DFT results

Within GGA-PBE, Ta2VSi6 [C222] (biaxially strained by +1.5% in the (001) plane) is found to have a longest Si–neighbour distance in the first coordination sphere of 2.907 Å and a (001) out-of-plane strain of -0.505 %.
Within GGA-PBEsol, ordered Sn0.5Si0.5O2 [P2] (biaxially strained by +2.4% in the (010) plane) is found to have a longest Si–neighbour distance in the first coordination sphere of 1.652 Å and a (010) out-of-plane strain of -2.468 %.
CoNiSi2 [Pmn21] (biaxially strained by +1.5% in the (100) plane) was studied in GGA-PBEsol, where its longest Si–neighbour distance in the first coordination sphere equals 2.599 Å and its (100) out-of-plane strain equals -2.682 %.
Within GGA-PBE, Ni2Pt2GeSi3 [Pm] (-1.6% strain applied along the [010] axis) is found to have a longest Si–neighbour distance in the first coordination sphere of 2.824 Å and an average transverse strain of 0.608 %.
Within GGA-PBE, NbNiSi4 [F222] (at 2 GPa) is found to have a longest Si–neighbour distance in the first coordination sphere of 2.721 Å and a ΔV/V0 of -1.312 %.
Within GGA-PBE, LaTiFe4Si4 [C2/m] (-1.5% strain applied along the [010] axis) is found to have a longest Si–neighbour distance in the first coordination sphere of 2.468 Å and an average transverse strain of 0.501 %.
Within GGA-PBEsol, In2GeSiO7 [Cm] (biaxially strained by -1% in the (001) plane) is found to have a longest Si–neighbour distance in the first coordination sphere of 1.657 Å and a (001) out-of-plane strain of 1.014 %.
Zr2TiPtSi4 [Pm] (biaxially strained by -1% in the (100) plane) was studied in r²SCAN, where its longest Si–neighbour distance in the first coordination sphere equals 2.961 Å and its (100) out-of-plane strain equals 0.972 %.
NbTi2Si6 [C222] (-1.5% strain applied along the [010] axis) was studied in GGA-PBE, where its longest Si–neighbour distance in the first coordination sphere equals 3.313 Å and its average transverse strain equals 0.182 %.
ZrTiSi4 [C2/m] (+1.6% biaxial strain in the (100) plane) was studied in GGA-PBEsol, where its longest Si–neighbour distance in the first coordination sphere equals 2.880 Å and its (100) out-of-plane strain equals -1.137 %.
Within GGA-PBEsol, ordered TiGe0.25Si1.75 [C2] (-1.2% strain applied along the [010] axis) is found to have a longest Si–neighbour distance in the first coordination sphere of 3.202 Å and an average transverse strain of 0.081 %.
Within GGA-PBEsol, TiSi2O6 [C2] (biaxially strained by +0.8% in the (001) plane) is found to have a longest Si–neighbour distance in the first coordination sphere of 1.631 Å and a (001) out-of-plane strain of -0.154 %.
Within GGA-PBE, SnSi3O8 [Pmm2] (-1% uniaxial strain along [001]) is found to have a longest Si–neighbour distance in the first coordination sphere of 1.960 Å and an average transverse strain of 0.364 %.
Within GGA-PBEsol, BaSrCd4Si4 [Cm] (biaxially strained by +1% in the (001) plane) is found to have a longest Si–neighbour distance in the first coordination sphere of 2.780 Å and a (001) out-of-plane strain of -0.578 %.
ordered Hf0.5Ti0.5Si [Cmmm] (at 20 GPa) was studied in GGA-PBEsol, where its longest Si–neighbour distance in the first coordination sphere equals 2.838 Å and its ΔV/V0 equals -11.14 %.
Within GGA-PBE, orthorhombic tridymite (silicon(IV) oxide) [C2221] (biaxially strained by +2.4% in the (001) plane) is found to have a longest Si–neighbour distance in the first coordination sphere of 1.626 Å and a (001) out-of-plane strain of 0.293 %.
Within GGA-PBEsol, ordered Hf0.25Ti0.75Si [Pmmm] (+1% strain applied along the [010] axis) is found to have a longest Si–neighbour distance in the first coordination sphere of 2.907 Å and an average transverse strain of -0.302 %.
SnSi2O6 [C222] (-2.4% strain applied along the [010] axis) was studied in GGA-PBEsol, where its longest Si–neighbour distance in the first coordination sphere equals 1.623 Å and its average transverse strain equals 0.752 %.
Zr2TiPdSi4 [Pm] (+4.5% strain applied along the [001] axis) was studied in r²SCAN, where its longest Si–neighbour distance in the first coordination sphere equals 3.453 Å and its average transverse strain equals -1.296 %.
Within GGA-PBEsol, TiNbSi2 [Cmmm] (biaxially strained by -1.2% in the (001) plane) is found to have a longest Si–neighbour distance in the first coordination sphere of 2.953 Å and a (001) out-of-plane strain of 1.221 %.
Within GGA-PBEsol, RuCo2NiSi8 [Cmmm] (at 2.5 GPa) is found to have a longest Si–neighbour distance in the first coordination sphere of 2.952 Å and a ΔV/V0 of -1.290 %.
HfSi2N4 [Pm] (-2% strain applied along the [010] axis) was studied in LDA, where its longest Si–neighbour distance in the first coordination sphere equals 1.824 Å and its average transverse strain equals 0.437 %.
HfTi2NiSi4 [Pm] (-1.5% strain applied along the [001] axis) was studied in GGA-PBEsol, where its longest Si–neighbour distance in the first coordination sphere equals 2.783 Å and its average transverse strain equals 0.552 %.
SiSe2 (silicon(IV) selenide) [C2] (biaxially strained by -2% in the (001) plane) was studied in GGA-PBEsol, where its longest Si–neighbour distance in the first coordination sphere equals 2.316 Å and its (001) out-of-plane strain equals 0.879 %.